Calculated properties

DFT-PBEsol gives Ca2InLaS3Se [Pm] a formation energy per atom of -1.71 eV/atom.

HISS predicts that a 2D slab of Br3Y [R-3] (4 layers thick) has a conduction-band effective mass of 1.05 mₑ.

DFT (r2SCAN) gives S_N (site 2 of 3) in C2N4SrZn [P2_1/m] (1 out of 16) a substitution energy E_sub of 2.11 eV.

r²SCAN+rVV10 gives a (101) slab of AlMn3V2 [P4/mmm] (slab thickness = 8.2 Å) (remark: doubtful: it includes the strain energy of another functional's geometry) a surface energy per unit area of 3.19 J/m².

HSE12s gives a (010) slab of La3PSe2 [C2/m] (slab thickness = 12.7 Å) an average DOS within approximately ±0.2 eV of the Fermi level of 0.435 states/eV per atom.

DFT-PBEsol predicts that the (10-10) surface of SrSiV2O8 [P-3] (13.8 Å film) has an electron affinity of 5.61 eV.

DFT (LDA) gives Zr_Ti (3-fold site) in Mo2S7TeTi2 [P3m1] (1 out of 8) an average DOS within approximately ±0.4 eV of the Fermi level of 0.376 states/eV per atom, a spin polarization around the Fermi energy of 7.26 %, a total magnetization of the cell of 2.046 μB and a largest on-site spin moment of 0.519 μB.

DFT (r2SCAN) predicts that a (110) slab of IrMgTaZn [F-43m] (slab thickness = 17.7 Å) has a surface energy per unit area of 1.86 J/m².

hybrid DFT (HSE06) gives Co7Ge3 [C2/m] a magnetic moment of 1.00 μB/atom.

MACE-MPA-0 (machine-learned potential) gives a (100) slab of FeLaP2Ru [I-4m2] (slab thickness = 9.8 Å) a surface energy per unit area of 1.43 J/m².

DFT-PBEsol gives Be3HgSTe3 [R3m] a polycrystalline P-wave velocity of 4.111 km/s, an isotropic aggregate V_S of 2.249 km/s and a Debye temperature Θ_D from the average sound velocity of 263.9 K.

DFT (r2SCAN) gives AlAs2B4P2Sb [Imm2] a mean atomic volume of 15.0 Å³ per atom.